Simulation summary

Mg$_{4}$VN$_{4}$ (space group P$\bar{4}$3m), biaxial ε$_{∥}$ = -1.2%, (110) plane by optB88-vdW -> density of states within about 0.2 eV of the Fermi energy 0.314 states/eV per atom, spin polarisation in the vicinity of the Fermi level 99.92 %, largest local magnetic moment (spin contribution) 0.982 Bohr magnetons